Simulation summary

Crystal	Space group	System	Theory	Remark	Result
InGa$_{2}$As$_{3}$	#20	(110) facet, 5.5 Å thick film	DFT-PBEsol	-	ionization potential 4.50 eV
TiRuRhZn	#216	(110) facet, 8.5 Å thick film	DFT-r2SCAN	-	surface energy σ 2.17 J/m2
In$_{2}$SeS$_{4}$	#12	-	r2SCAN+D3(BJ)	-	density ρ 4.237 g/cm^3; average nearest-neighbor distance ⟨d$_{NN}$⟩ 2.453 angstrom; lattice parameter a 12.16 angstrom; b-axis lattice constant 3.780 angstrom; unit-cell parameter c 8.956 angstrom; ∠(a, c) of the conventional cell 123.7 °
V2MoAu	P4/mmm	neutral V-on-Mo antisite, 32-atom cell, from the pure elements	r2SCAN+D3(BJ)-ATM	-	formation enthalpy -0.01 eV
Lu$_{3}$Ru$_{2}$Ge$_{3}$	#63	(010) facet, 10.5 Å thick film	DFT-PBEsol	-	N(E) within ~0.2 eV of E$_{F}$ 0.535 states/eV per atom
Sc3PtGa2Al3	P-62m	neutral Al interstitial, 27-atom cell, from the pure elements	DFT-HSE06	doubtful: it includes the strain energy of another functional's geometry	formation enthalpy 4.14 eV
Hf3SnS4Se4	P3m1	Sb substituting for S (site 2 of 4), 1 in 12	vdW-DF	-	computed energy separation between the highest filled and lowest empty states 0.000 eV
CaCu4In	F-43m	Sr substituting for Ca, 1 in 4	DFT-r2SCAN	-	lattice parameter a 7.229 angstrom; average bond length at the dopant site (16 nearest neighbors) 3.076 angstrom; per-atom volume change ΔV/V$_{0}$ 1.757 %
Zr$_{6}$PtSb$_{2}$	#157	$\mathrm{Bi_{Sb}}$, 1/12 substitution	optB88-vdW	doubtful: it includes the strain energy of another functional's geometry	substitution energy E$_{sub}$ 0.99 eV
Ca2Ni2GaC	Immm	-	DFT-PBEsol	-	formation enthalpy -0.33 eV atom⁻¹
CaTiN$_{2}$	#59	(100) facet, 7.2 Å thick film	DFT-PBEsol	-	computed VBM–CBM gap 1.43 eV
Ta$_{2}$MoMn	#123	(110) facet, 8.8 Å thick film	DFT-r2SCAN	-	average nearest-neighbor distance ⟨d$_{NN}$⟩ 2.599 angstrom; slab thickness between the outermost nuclei 6.752 angstrom; closest atom–atom distance 2.497 angstrom
germanous oxide	-	$\mathrm{S_{O}}$ in a sheet, 1/16 substitution	DFT-PBEsol	doubtful	ionization potential 5.59 eV
Ti3Co2Al3	P-62m	-	vdW-DF-cx	-	computed VBM–CBM gap 0.00 eV
ordered Hf$_{0.5}$Ti$_{0.5}$Nb$_{2}$Ga$_{3}$	#12	-	DFT-HSE06	-	formation enthalpy -0.40 eV atom⁻¹
Sr$_{7}$H$_{12}$Br$_{2}$	#174	$\mathrm{Se_{Br}}$ (23-fold site), 1/4 substitution	DFT-HSE06	doubtful: a missing or small moment may come from starting with too little spin, or none	computed max. energy gap near E$_{F}$ 4.603 eV
CaYPd$_{4}$Al$_{2}$	#187	(11$\bar{2}$0) facet, 8.6 Å thick film	DFT-r2SCAN	-	WF 3.77 eV
IrInO4	P2/c	(001) surface, 5.3 Å film	HISS+SOC	-	ionization potential 7.63 eV
Hf$_{5}$Al$_{11}$	#99	-	r2SCAN+D3(BJ)	-	N(E) within ~0.4 eV of E$_{F}$ 0.346 states/eV per atom
Sr$_{4}$YTe$_{5}$	#87	(110) facet, 21.7 Å thick film	MS0	doubtful: it includes the strain energy of another functional's geometry	surface energy σ 0.49 J/m2
Ca$_{2}$Pd$_{4}$Ga$_{3}$Si	#115	-	DFT-PBEsol	-	formation enthalpy -0.74 eV atom⁻¹
TiMnIrSn	#216	neutral $\mathrm{Ir_{Mn}}$, 32-site supercell	DFT-HSE06	doubtful	net magnetic moment of the simulation cell (spin only) 2 Bohr magnetons
Ag2MnSbSe4	Pmn21	-	MACE-MPA-0 (machine-learned potential)	-	K$_{0}$ 40 GPa
MgPd2Zn	P4/mmm	-	DFT-r2SCAN	-	N(E) within ~0.4 eV of E$_{F}$ 0.270 states/eV per atom